Calculated properties

We ran r2SCAN+rVV10 on ZrN(100), initially unterminated, after 7.2 N/nm² were exchanged for 3 F each (0.84 nm² cell) (remark: a rebuilt layer, which a real surface needn't reach; from a provisional projection) and found that its mean F-Zr ICOHP (added F bonded to 2 Zr) is -3.70 eV and its mean F-Zr bond order ICOBI (added F bonded to 2 Zr) is 0.41.